AlCrO$_3$ (space group No. 148) was studied in DFT-r2SCAN, where its mass density equals 4.64 g/cm3, its E$_{hull}$ (compound itself excluded from the hull) equals 17 meV atom⁻¹ and its cohesive energy per atom equals 5.98 eV per atom.

Ga$_2$Sb$_4$O$_9$ (space group No. 114) was studied in r2SCAN+rVV10, where its mass density equals 6.43 g/cm3, its E$_{hull}$ (compound itself excluded from the hull) equals 54 meV atom⁻¹ and its cohesive energy per atom equals 4.45 eV per atom.

Within DFT-r2SCAN, Ba$_4$Ca$_8$H$_{21}$F$_3$ (space group No. 150) is found to have a mass density of 3.03 g/cm3, an E$_{hull}$ (compound itself excluded from the hull) of 56 meV atom⁻¹ and a cohesive energy per atom of 3.18 eV per atom.

Cs$_2$La$_6$Ge$_5$Se$_7$ (space group No. 1) was studied in DFT-r2SCAN, where its mass density equals 5.06 g/cm3, its E$_{hull}$ (compound itself excluded from the hull) equals 125 meV atom⁻¹ and its cohesive energy per atom equals 4.63 eV per atom.

Within DFT-r2SCAN, Zn$_3$Ga$_2$N$_4$ (space group No. 194) is found to have a mass density of 6.24 g/cm3, an E$_{hull}$ (compound itself excluded from the hull) of 72 meV atom⁻¹ and a cohesive energy per atom of 3.48 eV per atom.

PbHfO3 (space group Pbam) was studied in r2SCAN+rVV10, where its mass density equals 10.34 g/cm3, its E$_{hull}$ (compound itself excluded from the hull) equals 10 meV atom⁻¹ and its cohesive energy per atom equals 6.48 eV per atom.

CdCN$_2$ (space group No. 166) was studied in DFT-r2SCAN, where its mass density equals 4.80 g/cm3, its E$_{hull}$ (compound itself excluded from the hull) equals -12 meV atom⁻¹ and its cohesive energy per atom equals 4.58 eV per atom.

NiIrSi$_4$ (space group No. 141) was studied in DFT-r2SCAN, where its mass density equals 7.14 g/cm3, its E$_{hull}$ (compound itself excluded from the hull) equals -4 meV atom⁻¹, its cohesive energy per atom equals 5.55 eV per atom and its DOS at E$_F$ equals 0.19 per eV per atom.

Mg$_3$Sc(AsO$_4$)(SO$_4$)$_3$ (space group No. 115) was studied in DFT-r2SCAN, where its mass density equals 3.58 g/cm3, its E$_{hull}$ (compound itself excluded from the hull) equals 62 meV atom⁻¹ and its cohesive energy per atom equals 4.91 eV per atom.

Y$_2$MgNi$_2$ (space group No. 127) was studied in DFT-PBEsol, where its mass density equals 5.43 g/cm3, its E$_{hull}$ (compound itself excluded from the hull) equals 0 meV atom⁻¹ and its DOS at E$_F$ equals 0.77 per eV per atom.

Within DFT-r2SCAN, Li$_4$Zn$_2$GaSbSe$_2$S$_6$ (space group No. 5) is found to have a mass density of 3.37 g/cm3, an E$_{hull}$ (compound itself excluded from the hull) of 34 meV atom⁻¹ and a cohesive energy per atom of 3.31 eV per atom.

Mn$_3$Fe$_3$As$_2$P (space group No. 189) was studied in DFT-r2SCAN, where its mass density equals 7.59 g/cm3, its E$_{hull}$ (compound itself excluded from the hull) equals 33 meV atom⁻¹, its cohesive energy per atom equals 3.99 eV per atom and its DOS at E$_F$ equals 0.35 per eV per atom.

orthorhombic perovskite CaHfO$_3$ was studied in DFT-r2SCAN, where its mass density equals 6.98 g/cm3, its E$_{hull}$ (compound itself excluded from the hull) equals -38 meV atom⁻¹ and its cohesive energy per atom equals 7.05 eV per atom.

Within DFT-PBEsol, Pt$_6$Ga$_5$Sn (space group No. 189) is found to have a mass density of 13.18 g/cm3, an E$_{hull}$ (compound itself excluded from the hull) of 30 meV atom⁻¹ and a DOS at E$_F$ of 0.32 per eV per atom.

Cs$_{19}$InAs$_4$S$_{16}$F$_8$ (space group No. 38) was studied in DFT-r2SCAN, where its mass density equals 3.51 g/cm3, its E$_{hull}$ (compound itself excluded from the hull) equals 96 meV atom⁻¹ and its cohesive energy per atom equals 3.26 eV per atom.

Within DFT-r2SCAN, RbKAl2Ta2O6F6 (space group Imm2) is found to have a mass density of 4.80 g/cm3, an E$_{hull}$ (compound itself excluded from the hull) of 29 meV atom⁻¹ and a cohesive energy per atom of 5.94 eV per atom.